HfRu$_4$Zn$_2$Ge (P4/mmm) | r2SCAN | shortest Ru–Ge distance: 2.58 Å | shortest Ru–Zn distance: 2.58 Å | shortest Hf–Ru distance: 2.71 Å
CaIr$_3$Ge$_2$ (P6/mmm) | r2SCAN | optical dielectric constant (real part, 633 nm): -4.3 | ε″(633 nm): 15
Sr$_4$Ag$_2$O (I4/mmm) | r2SCAN | 11 component of the elastic stiffness tensor in Voigt notation: 62.2 GPa | 12 component of the elastic stiffness tensor in Voigt notation: 26.5 GPa | 13 component of the elastic stiffness tensor in Voigt notation: 24.0 GPa | 33 component of the elastic stiffness tensor in Voigt notation: 46.5 GPa | 44 component of the elastic stiffness tensor in Voigt notation: 15.2 GPa | 66 component of the elastic stiffness tensor in Voigt notation: 25.9 GPa
Ba$_2$CaBiO$_6$ (R$\bar{3}$) | HSE06 | calculated electronic band gap: 0.00 eV
CaMg14Hf (P4/mmm) | r2SCAN | maximum ρλ over the transport axes: 18.1 ×10⁻¹⁶ Ω m²
Au$_5$Al (C2/m) | r2SCAN | 11 component of the elastic stiffness tensor in Voigt notation: 158 GPa | 12 component of the elastic stiffness tensor in Voigt notation: 125 GPa | 13 component of the elastic stiffness tensor in Voigt notation: 129 GPa | 22 component of the elastic stiffness tensor in Voigt notation: 145 GPa | 23 component of the elastic stiffness tensor in Voigt notation: 155 GPa | 33 component of the elastic stiffness tensor in Voigt notation: 174 GPa
BaY$_2$Te$_4$ (Pnma) | r²SCAN+rVV10 | hole effective mass along the a axis: 0.25 mₑ | effective mass of holes in the c direction: 0.95 mₑ | m$_h$* along b: 1.6 mₑ
Mg$_5$ZnIn (P4/mmm) | r2SCAN | shortest Mg–Zn distance: 2.76 Å | shortest Mg–Mg bond length: 3.14 Å | shortest Mg–In distance: 3.16 Å